According to r2SCAN+rVV10, stannite Cu₂ZnSiTe₄ (temperature: 300 K) has a phononic part of the thermal conductivity of 9.4 W m⁻¹ K⁻¹, an isotopically pure κph of 9.6 W m⁻¹ K⁻¹, a phonon thermal conductivity κph in grains of size 100 nm of 4.2 W m⁻¹ K⁻¹, a thermal diffusivity due to phonons of 6.2 mm²/s, a heat capacity at constant volume (Cv) of 1.50 MJ/(m³ K) and a heat-capacity-weighted anharmonic linewidth-to-frequency ratio in percent of 1.1.
According to DFT (r2SCAN), tetragonal Ba₅Dy₈Zn₄O₂₁ (space group I4/m) has an average Ba vibrational frequency ωav of 103 cm⁻¹, an average Dy vibrational frequency ωav of 147 cm⁻¹, an average Zn vibrational frequency ωav of 195 cm⁻¹ and an average O vibrational frequency ωav of 372 cm⁻¹.
At the r2SCAN+rVV10 level, orthorhombic Ba₂ZnBi₂ (space group Ibam) shows a F_vib including zero-point energy at 50 K of 13 meV atom⁻¹, a F_vib including zero-point energy at 100 K of 4 meV atom⁻¹, a F_vib including zero-point energy at 200 K of -30 meV atom⁻¹, a F_vib including zero-point energy at 298 K of -77 meV atom⁻¹, a F_vib including zero-point energy at 600 K of -264 meV atom⁻¹ and a F_vib including zero-point energy at 1000 K of -572 meV atom⁻¹.
At the DFT (r2SCAN) level, rhombohedral La₂MgSiO₆ (space group R3̄) shows a total (electronic + ionic) dielectric constant of 24.7.
According to DFT (r2SCAN), β′-AgZn (space group Pm-3m) has an average Ag vibrational frequency ωav of 97 cm⁻¹ and an average Zn vibrational frequency ωav of 127 cm⁻¹.
According to DFT (r2SCAN), monoclinic Na₂MgGeO₄ (space group Pc) (remark: signs depend on the cell's orientation) has a d11 of -14.9 pC/N, a d12 of 1.2 pC/N, a d13 of 10.8 pC/N, a d15 of 1.5 pC/N, a d24 of -0.9 pC/N and a d26 of 11.7 pC/N.
According to DFT (r2SCAN), monoclinic BaCu₂(AsO₄)₂ (space group P2₁/c) (temperature: 300 K) has a wavenumber below which vibrational modes carry 50% of the heat current of 46 cm⁻¹ and a wavenumber below which vibrational modes carry 90% of the heat current of 203 cm⁻¹.
According to r2SCAN+U, 12R-Ba₄CeMn₃O₁₂ (temperature: 300 K) has a median free path ℓ of the phonons that carry heat of 9.1 nm, a median vg of heat-carrying phonons of 2.4 km s⁻¹ and a median relaxation time of heat-carrying phonons of 4.6 ps.
At the r2SCAN+rVV10 level, Hg2CdTe3 (space group Cc) shows an average on-site force constant of Hg of 61 N/m, an average on-site force constant of Cd of 75 N/m and an average on-site force constant of Te of 103 N/m.
At the DFT (r2SCAN) level, monoclinic Nd₄Cu₂O₇ (space group C2/m) (temperature: 300 K) shows a third-order force as a percentage of the second-order force for classical thermal displacements of 18, a percentage share of four-phonon interactions in the scattering of heat-conducting phonons of 18 and a wave-like tunneling share of κL in percent of 15.
At the r2SCAN+U and HSE06 level, Sm2MnTiO6 (space group P21/c) shows a max. polar LO freq. of 681 cm⁻¹.
According to DFT (r2SCAN), orthorhombic RhSbS₃ (space group Pnma) has a phonon cutoff frequency of 363 cm⁻¹, an average phonon frequency of 223 cm⁻¹, a TD derived from the average phonon frequency of 428 K, a largest frequency gap in the phonon band structure of 12 cm⁻¹, a vibrational zero-point energy of 41.5 meV atom⁻¹ and a specific isochoric heat capacity cv at T = 298 K of 0.348 kJ/(kg K).
At the HSE06 with spin–orbit coupling level, conduction electrons in beta-CuI (space group P3̄m1) shows a maximum power factor per unit relaxation time (PF/τ) for Seebeck magnitudes ≥ 100 μV/K at 600 K of 5.8 ×10¹⁰ W/(m K² s).
According to hybrid DFT (HSE06), conduction electrons in cubic HoAs (space group Fm3̄m) has a largest ratio of power factor to scattering time at room temperature of 1.9 ×10¹⁰ W/(m K² s), a largest ratio of power factor to scattering time at 600 K of 7.6 ×10¹⁰ W/(m K² s) and a largest ratio of power factor to scattering time at 900 K of 16 ×10¹⁰ W/(m K² s).
According to DFT (r2SCAN), orthorhombic BaCaSn₂O₆ (space group Pmn2₁) (remark: signs depend on the cell's orientation) has a d15 of -3.1 pC/N, a d24 of -3.1 pC/N, a d31 of 1.2 pC/N, a d32 of -0.1 pC/N and a d33 of -2.3 pC/N.
According to DFT (r2SCAN), tetragonal Ag₂InGaS₄ (space group I4̄) has an elastic stiffness constant C11 of 79.5 GPa, an elastic stiffness constant C12 of 56.5 GPa, an elastic stiffness constant C13 of 56.5 GPa, an elastic stiffness constant C33 of 74.3 GPa, an elastic stiffness constant C44 of 21.8 GPa and an elastic stiffness constant C66 of 27.2 GPa.